First-principles data

CdSnO₃ in C2/m, neutral tin monovacancy (V_{Sn}), supercell size: 30 atoms, reference: pure elements by GGA-PBEsol → formation energy 10.3 eV
CuInSe₂ in P-4m2, neutral interstitial oxygen (Oᵢ), supercell size: 32 atoms, reference: pure elements by r²SCAN → formation energy 0.0 eV
ZrS₂ in P2₁/c, neutral interstitial copper (Cuᵢ), 24-atom simulation cell, S-rich chemical potentials by r2SCAN+SOC (remark: doubtful: it includes the strain energy of another functional's geometry) → formation energy 0.5 eV
Th₂Ga in I4/mcm, neutral gallium monovacancy (V_{Ga}), 24-atom simulation cell, Th-rich chemical potentials by PET-MAD-S 1.6 (machine-learned potential) → formation energy 0.6 eV
ScAl₅N₆ in R3, neutral nitrogen monovacancy (V_{N}) (site 1 of 4), supercell size: 24 atoms, reference: pure elements by PET-OMat-S (machine-learned potential) → formation energy 4.6 eV
Sn₂GeSiO₈ in C2/m, neutral antisite germanium on the tin sublattice (Ge_{Sn}), supercell size: 36 atoms, reference: pure elements by DFT-LDA (remark: doubtful) → formation energy -0.2 eV
Y₃Hf₃CoHg₂ in Amm2, neutral antisite cobalt on the mercury sublattice (Co_{Hg}), supercell size: 27 atoms, reference: pure elements by r²SCAN (remark: doubtful: it includes the strain energy of another functional's geometry) → formation energy 0.8 eV
In₃GaAl₂N₆ in P3m1, neutral antisite aluminum on the indium sublattice (Al_{In}) (site 2 of 3), supercell size: 36 atoms, reference: pure elements by GGA-PBEsol → formation energy -3.2 eV
GaBP₂ in R3m, neutral boron monovacancy (V_{B}), biaxial ε∥ = +1.6% in (0001) ({111} in cubic indices), 28 atoms/cell, μi from the pure elements by GGA-PBE → formation energy 1.8 eV
rhombohedral Sb₂Se₃ in R-3m, neutral selenium monovacancy (V_{Se}) (6-fold site), 35-atom simulation cell, Se-rich chemical potentials by r2SCAN+rVV10 (remark: doubtful: it includes the strain energy of another functional's geometry) → formation energy 1.8 eV
GeSi₂ in C2/m, neutral germanium monovacancy (V_{Ge}) (next to 3 Ge and 1 Si), 72-atom simulation cell, Ge-rich chemical potentials by LAK (remark: doubtful: it includes the strain energy of another functional's geometry) → formation energy 3.0 eV
Ta₂CoNiSi₂ in R3m, neutral antisite nickel on the silicon sublattice (Ni_{Si}) (next to 3 Co and 1 Ni), supercell size: 24 atoms, reference: pure elements by PET-OMat-S (machine-learned potential) → formation energy 1.2 eV